1. V4GaGe (P4/mmm): DFT-r2SCAN E_f -0.30 eV atom⁻¹
2. BiZnAsO (R-3m, No. 166): mBEEF harmonic mean of the directional hole effective masses 0.324 m0
3. SrSnO3 (Imma, No. 74), +6.75% shear, axes [001] and [100]: DFT-r2SCAN (remark: without LO-TO splitting) ω_max(Γ) 769 cm-1
4. GaAl4P2As3 (I-4m2, No. 119), +0.75% [110] uniaxial strain: DFT-r2SCAN wavenumber of the lowest-lying optical phonon at the Brillouin zone centre (negative if imaginary) 78.59 cm-1, average ε∞ 8.292, orientationally averaged refractive index in the long-wavelength limit 2.880
5. WVS3Se (P3m1, No. 156): SCAN+rVV10 magnetic moment 0.15 μB/atom
6. BaCu2Si (R-3m, No. 166): DFT-PBEsol electronic DOS in a window of about ±0.2 eV centered on the Fermi energy 0.466 states/eV per atom, average electron speed at the Fermi level 5.376 10⁵ m/s, arithmetic mean of the Voigt and Reuss shear moduli 30.25 GPa, modulus of elasticity (Hill average) 78.49 GPa, elastic constant C11 151.2 GPa, elastic constant C12 48.34 GPa
7. K2YBiSe4 (P2/m, No. 10): mBEEF effective mass of electrons 0.38 m0
8. La2YTl3S3TeSe2 (P1, No. 1): r2SCAN0 theoretical VBM–CBM gap 3.07 eV